Simulation summary

At the r2SCAN+rVV10 level, the (110) surface of Sr3Ga2O6 (I4/mmm) shows a surface energy of 1.25 J/m2. According to r2SCAN+rVV10, a (211)-oriented surface of Co-Pt compound Co₈Pt (I4/mmm, #139) has a surface energy of 2.82 J/m2. According to r2SCAN+rVV10, a (101̄0)-oriented surface of sodium hexachloromolybdate(III) (P3̄1c, #163) has a surface energy of 0.26 J/m2. At the DFT-r2SCAN level, a (001)-oriented surface of calcium ruthenium arsenide CaRu₂As₂ (I4/mmm, #139) shows a surface energy of 0.73 J/m2. According to DFT-r2SCAN, a (134̄1)-oriented surface of Ga₃O₃(AsO₄) (R3m, #160) has a surface energy of 1.44 J/m2. At the DFT-r2SCAN level, the (011) surface of KCa2Si3O8(OH) (P-1) shows a surface energy of 0.79 J/m2. According to DFT-r2SCAN, a (211̄)-oriented surface of molybdenum manganese boride MoMn₃B₄ (Pm, #6) has a surface energy of 2.54 J/m2. At the r2SCAN+U+rVV10 level, a (012̄)-oriented Cr₅(PO₄)₄ surface (P1̄, #2) shows a surface energy of 1.04 J/m2. At the DFT-r2SCAN level, a (100)-oriented surface of Pr-Sn-Bi compound Pr₂Sn₃Bi (Amm2, #38) shows a surface energy of 0.75 J/m2. At the r2SCAN+rVV10 level, a (021)-oriented sodium zinc phosphate surface (P2₁/c, #14) shows a surface energy of 0.63 J/m2. At the DFT-r2SCAN level, a (010)-oriented surface of Ba-Mg-Ga compound BaMg₅Ga₂ (Immm, #71) shows a surface energy of 0.73 J/m2. At the DFT-PBEsol level, a (101)-oriented surface of Sr-Pd-Sn compound Sr₂PdSn₆ (Cmce, #64) shows a surface energy of 0.74 J/m2. According to r2SCAN+rVV10, a (102̄)-oriented As₃TeSe₆ surface (P2₁/m, #11) (remark: perhaps lowered by a distortion) has a surface energy of 0.24 J/m2. At the r2SCAN+rVV10 level, a (011)-oriented Cu₂HgSnTe₂S₂ surface (Fmm2, #42) shows a surface energy of 0.42 J/m2. At the DFT-r2SCAN level, a (107)-oriented surface of Nb-W compound Nb₄W₅ (I4/mmm, #139) shows a surface energy of 3.14 J/m2. According to DFT-r2SCAN, the (30-1) surface of MgZn31O16Se16 (C2) has a surface energy of 0.55 J/m2.